| formula | symmetry | case | theory | remark | result |
|---|---|---|---|---|---|
| CuLa3 | Pnma | - | PBEsol | - | heat of formation -0.04 eV per atom |
| COTe | R3m | +1% uniaxial strain along [11-20] | rVV10 | doubtful | hole eff. mass (directional harmonic avg.) 1.412 m₀ |
| C22H18O2 | P-1 | at 2 GPa | HSE06+D3(BJ) | doubtful: the cell isn't fully relaxed | calculated E_gap 3.13 eV |
| Al6RuCo | R3m | - | SevenNet-0 (machine-learned potential) | - | volume 15.1 Å3/atom |
| Ti4Sn3SrO12 | Amm2 | at 8 GPa | PBEsol | doubtful | electron effective mass 0.85 m₀ |
| BaSeP2O8 | C2/m | - | HSE06 | - | calculated E_g^dir 4.550 eV |
| anatase TiO2 | I41/amd | +1% biaxial strain in the (001) plane | PBEsol | - | strain perpendicular to the (001) plane -1.470 % |
| ZrNbSTe3 | P3m1 | on the lattice of NbPtSTe3 | r²SCAN+rVV10 | - | mean density of states in a window of roughly ±0.2 eV centred on E_F 0.696 states/eV per atom |
| Sn2HgCdS4 | I-42m | - | HSE06 | - | calculated E_gap 0.87 eV |
| Ni3Mo | Pm-3n | - | HSE06 | - | calculated E_gap 0.00 eV |
| Al6C3N2 | R-3m | -0.5% uniaxial strain along [1-100] | PBEsol | - | E(ε) − E(0) 0.222 meV per atom; σ (uniaxial, tension positive) -1.304 GPa |
| AlCu2Sr2 | R-3m | +1.2% biaxial strain in the (0001) plane | optB88-vdW | - | mean density of states in a window of roughly ±0.2 eV centred on E_F 0.681 states/eV per atom |
| Al5P2As2Sb | C2 | on the lattice of Ga5P2As2Sb | M11 | - | calculated E_g^dir 6.227 eV |
| AgLiB2S4 | I-4 | - | GLLB-SC | - | electron effective mass 0.46 m₀ |
| Pd5Cu3 | P63/mcm | - | r2SCAN | - | mean density of states in a window of roughly ±0.4 eV centred on E_F 1.044 states/eV per atom; energy per atom referenced to the P4/mmm structure 120.8 meV per atom |
| NiIr8 | I4/mmm | +1.5% uniaxial strain along [100] | HSE06 | - | volume 13.8 Å3/atom |